DFT results

CuAu-I GaAlAs₂, vanadium dopant on a Ga site, an ordered alloy by r2SCAN with HSE06 band edges (remark: this method missed its lab check on levels) => zero phonon line (hole capture at charge -1) 1.57 eV, relaxation energy (hole capture at charge -1) 0.14 eV, mean phonon energy (hole capture at charge -1) 27 meV, lower bound on the Huang Rhys factor (hole capture at charge -1) 5.1, classical barrier to nonradiative capture (hole capture at charge -1) 3.81 eV, emission width at 300 K (hole capture at charge -1) 0.21 eV